[GGA-PBEsol] SrZrO3 (Pnma): static dielectric constant ε0 (at 0 K) = 37.3
[LDA] rocksalt ZnO (remark: this method missed its lab check): static dielectric constant ε0 (at 0 K) = 24.1
[LDA] B1 CaO (remark: this method missed its lab check): static dielectric constant ε0 (at 0 K) = 14.9
[r²SCAN+rVV10 with PBEsol's Born charges and ε∞] Ba4 Hf3 O10 (I4/mmm): static dielectric constant ε0 (at 0 K) = 29.4
[LDA] Ruddlesden-Popper Sr2TiO4 (remark: the same calculation in r2SCAN+rVV10 missed its lab check): static dielectric constant ε0 (at 0 K) = 51.3
[GGA-PBEsol] Ruddlesden–Popper Ba3Sn2O7: static dielectric constant ε0 (at 0 K) = 20.0
[r²SCAN+rVV10 with PBEsol's Born charges and ε∞] PrScO3 (Pnma): static dielectric constant ε0 (at 0 K) = 24.1
[LDA] B1 MgO (remark: this method missed its lab check; r2SCAN+rVV10 misses the rise in permittivity seen in real (Be,Mg)O films): static dielectric constant ε0 (at 0 K) = 9.4
[LDA] Hf1 O3 Pb1 (R3c) (remark: not checked against measurements; the cell is polar, so this may be a frozen ferroelectric's response): static dielectric constant ε0 (at 0 K) = 69.0
[r²SCAN+rVV10 with PBEsol's Born charges and ε∞] GdScO3 (Pnma): static dielectric constant ε0 (at 0 K) = 24.5
[LDA] Ba1 O3 Zr1 (I4/mcm): static dielectric constant ε0 (at 0 K) = 47.0
[r²SCAN+rVV10 with PBEsol's Born charges and ε∞] Ca2SnO4 (Pbca): static dielectric constant ε0 (at 0 K) = 12.4
[LDA] rock-salt SrO (Fm-3m) (remark: this method missed its lab check): static dielectric constant ε0 (at 0 K) = 18.5
[r²SCAN+rVV10 with PBEsol's Born charges and ε∞] perovskite LaInO3: static dielectric constant ε0 (at 0 K) = 24.5
[LDA] Ca4 O10 Ti3 (P21/c) (remark: the same calculation in r2SCAN+rVV10 missed its lab check; the Ruddlesden-Popper cell can't hold tilts that may lower it): static dielectric constant ε0 (at 0 K) = 81.4
[r²SCAN+rVV10 with PBEsol's Born charges and ε∞] CaSnO3 (Pnma): static dielectric constant ε0 (at 0 K) = 16.2
[GGA-PBEsol] PbZrO3 (R3c) (remark: not checked against measurements; the cell is polar, so this may be a frozen ferroelectric's response): static dielectric constant ε0 (at 0 K) = 71.0
[r²SCAN+rVV10 with PBEsol's Born charges and ε∞] O10 Sr4 Zr3 (P21/c) (remark: the Ruddlesden-Popper cell can't hold tilts that may lower it): static dielectric constant ε0 (at 0 K) = 28.7
[LDA] Ca4Hf3O10 (P21/c) (remark: the Ruddlesden-Popper cell can't hold tilts that may lower it): static dielectric constant ε0 (at 0 K) = 21.7
[LDA] perovskite LaLuO3: static dielectric constant ε0 (at 0 K) = 29.1
[LDA] Ba4 O10 Sn3 (I4/mmm): static dielectric constant ε0 (at 0 K) = 19.1
[GGA-PBEsol] Ca2HfO4 (Pbca): static dielectric constant ε0 (at 0 K) = 18.8
[r²SCAN+rVV10 with PBEsol's Born charges and ε∞] YAlO3 perovskite: static dielectric constant ε0 (at 0 K) = 16.7
[LDA] GdAlO3 perovskite (Pnma): static dielectric constant ε0 (at 0 K) = 16.7